DFT results

At the RPBE//r²SCAN+rVV10 level, the removal of one surface atom as TiS(g) on TiN(100) slab, initially bare, with S surface coverage of 2.8 atoms per square nanometre (surface unit cell of 0.71 nm²) (remark: not checked against measurements; a rebuilt layer, which a real surface needn't reach; an upper bound) shows a minimum removal energy over the sites sampled, any ligands coming from the surface of 6.06 eV.
At the rev-vdW-DF2 level, the reaction Al(iPr-amd)Cl* → AlCl* + iPr-amd* on Al-terminated Ni2Al3(10-11) (iPr-amd: N,N'-diisopropylacetamidinate) shows a transition-state Al–N bond length for the bond being broken of 2.66 Å, a TS imaginary mode frequency with a frozen slab (absolute value) of 116 cm-1, a net Bader charge of the adsorbate at the transition state of -1.51 e and a zero-point energy correction to the forward activation energy of 0.02 eV.
At the r²SCAN-D4//ωB97X-D3(BJ) level, the gas-phase protolysis Al(CH3CH(CH3)O)(CH3)2 + CH3C(O)OH → Al(CH3C(O)O)(CH3)2 + CH3CH(CH3)OH shows a ΔH of reaction at 298 K of -76.8 kJ mol⁻¹.
At the r²SCAN on PBEsol geometries level, randomly placed S atoms on Al sites in NiAl (Pm-3m) (11.8 per 100 lattice sites, or 24% of the Al sites) (remark: the lattice partly rebuilt itself on relaxing; not fully relaxed) shows an estimated relative weight of Ni states in the Fermi-level PDOS of 87 %, an estimated relative weight of Al states in the Fermi-level PDOS of 7 % and an estimated relative weight of S states in the Fermi-level PDOS of 7 %.
According to RPBE on rescaled r²SCAN geometries, a suspended (010)-oriented film, 2.93 nm in thickness, of TiSi2 (Cmcm) (21 atomic layers thick, terminated on each side by Si 1.99 Å above the next Ti plane before relaxation, current in the [100] direction at 300 K) (remark: not checked against measurements) has a width-normalized ballistic conductance of 15.8 G₀/nm, a ballistic Landauer conductance per cross-sectional area G/A of 0.413 ×10¹⁵ S/m², a conductance per unit cross section relative to bulk in the ballistic limit of 1.16 and a conductivity relative to bulk at the same constant relaxation time of 1.11.
At the r2SCAN meta-GGA level, Ca on Hf's site next to S on O's site in monoclinic HfO2 (P21/c) (charge -2, on the O site with 3 Hf at 2.04 to 2.14 Å) shows an average Bader charge of 2 O atoms 2.3 Å from the defect center (lower-valued of 2 types at that distance) of -1.34 e, a Bader charge of one O atom 2.3 Å from the defect center (higher value of the 2 types at that distance) of -1.29 e, a q_Bader(Hf) for one atom 2.7 Å from the defect center of 2.54 e, a q_Bader(O) for one atom 2.7 Å from the defect center of -1.29 e, a q_Bader(Hf) for one atom 2.8 Å from the defect center of 2.52 e and a q_Bader(O) for one atom 3.0 Å from the defect center of -1.29 e.
At the r²SCAN+rVV10 level, the etch step (*N)2(*NH)Si(CH3) + HCl(g) → (*N)2(*NH)SiCl + CH4(g) (HCl replacing CH3) on (0001) surface of β-Si3N4 terminated by NH2 (6.0 nm⁻²) and NH (6.0 nm⁻²) (1.50 nm² supercell) shows a slab HOMO energy vs. vacuum before the reaction step of -4.31 eV, a vacuum-referenced lowest unoccupied eigenvalue of the slab prior to the step of -0.57 eV, a highest occupied energy level of the slab relative to vacuum after the reaction step and removal of any gaseous product of -4.51 eV and a vacuum-referenced energy of the slab's lowest unoccupied state after reaction and desorption of any volatile product of -0.60 eV.
At the DFT-LDA level, polar orthorhombic (Pca21) HfO2 with Al on 6.25% of the cation sites and Nb on 6.25% of the cation sites ((001) film at 0% biaxial strain, one quasi-random Hf28Al2Nb2O64 cell, uniform polarization reversal with oxygen crossing the cation planes, through Pbcm) (remark: the same calculation in r2SCAN+rVV10 missed its lab check; real films switch at far lower fields) shows a forward intrinsic coercive field (maximum-slope estimate from the switching path) of 16.4 MV/cm and an intrinsic switching field from the maximum slope of the energy path, backward of 15.6 MV/cm.
According to PBE0-D3(BJ) on r²SCAN+rVV10 geometries, the reaction Si-O + HBr → Si-Br + H-O of one molecule with one Si-O bond in borophosphosilicate glass with a 3:2:14 molar ratio of boron to phosphorus to silicon (model composition Si28B6P4O75) (for a single site chosen for its low-energy transition state, bond length 1.62 Å, the Si under attack bound to 4 O and the departing O to 1 B and 1 Si at 123° to that bond) (remark: barely checked against measurements; the glass is a bond-switching model; probably about 0.2 eV too low, to judge by coupled cluster on molecules; a higher saddle may lie on the way) has a transition-state energy relative to the gas-phase molecule and pristine glass of 0.69 eV and an ETS − E(lowest state of the molecule beside the bond) of 1.01 eV.
According to r²SCAN+rVV10//rev-vdW-DF2, MoH2Cp2 adsorbed on Mo/Si-terminated tetragonal MoSi2(110) (remark: the same calculation in rev-vdW-DF2 missed its lab check) has an adsorbate binding energy (negative = attractive) of -2.84 eV and a formation energy, ΔE_form, using solid Mo, CH4 gas and H2 gas as references of 10.33 eV.
According to HSE06-D3(BJ)//r²SCAN+rVV10, the etch step (*Si)2(*SiF)SiF + Cl2(g) → (*Si)2SiClF + *SiClF (Cl2 breaking the Si-Si dimer bond) on (2×1)-reconstructed Si(100) surface with each dimer atom capped by a single F (1.18 nm² supercell) (remark: r2SCAN+rVV10 missed its lab check on barriers; a lower path may exist; for an etchant aimed at that atom, though a free one may go elsewhere; the molecule's second half may instead land elsewhere or escape) has a reverse barrier of 3.94 eV.
According to RPBE at r²SCAN's lattice, the Cd–Si complex (Cd_In–Si_In) in ZB InP (charge 0, Cs symmetry, local vibrational mode: the 3rd highest of 8 found about its light atoms) (remark: further local modes may be missing) has a harmonic mode frequency ω (64-site supercell, Brillouin zone sampled at one point) of 408 cm-1.
At the DD-r²SCAN + one-dimensional multiphonon theory with HSE06 coupling level, Li replacing Al (Li_Al) in wurtzite AlN (P6_3mc) (net magnetization 2 μB (q = 0), 1 μB (q = -1)) (remark: from an extrapolated curve; such values missed their lab check badly, and real capture can be far faster) shows a σp (direct multiphonon, 300 K, q = -1) of 5.2e-16 cm².
At the r²SCAN on r²SCAN+rVV10 geometries level, a surface O atom (bonded to Si, and to Sb of the adsorbate; 0.4 Å below the adsorbate-free surface's top heavy atom) beside the adsorbed product of the step O-Sb(OEt)2* + Se(SiMe3)2 → O-Sb(OEt)(Se(SiMe3))* + SiMe3(OEt) (earlier: Sb(OEt)3 binds at O-H and loses OEt as EtOH) on α-cristobalite SiO2(101) with 4.9 single silanols per nm² (coverage 0.61 per nm²) (remark: the product may have lower forms) shows a ground-state partial charge on O from Bader analysis of -1.47 e.
At the harmonic transition-state theory on r²SCAN+rVV10//rev-vdW-DF2 level, the reaction CH3CH(CH3)OH* → CH3CH(CH2)OH* + H* on Ru(0001) precovered with 1.9 chd per nm² (1.59 nm² cell, chd: 1,3-cyclohexadiene) (remark: the same calculation in rev-vdW-DF2 missed its lab check on clean surfaces' barriers; any barrier to entering the layer is left out; may be too fast, as any rise to the separated fragments isn't counted) shows a log10 of the reactive sticking coefficient at 300 °C, neglecting site blocking by the layer of -3.3.
According to RPBE//rev-vdW-DF2, the surface reaction SiH2I2_ad → SiHI2_ad + H_ad on Si-terminated WSi2(112) (tetragonal phase) in the presence of 5.6 coadsorbed I per nm² (1.24 nm² surface supercell) (remark: the layer has a lower arrangement that the search missed; the barrier may be too high, as the path starts above the reactants' lowest state; the surface itself rearranges; the layer rearranges into a higher form than its reference, and a lower one may exist; may include a further rebuilding of the surface; a lower path, on which other bonds change too, may exist) has a transition-state energy referenced to the vapour-phase reactant of 3.78 eV.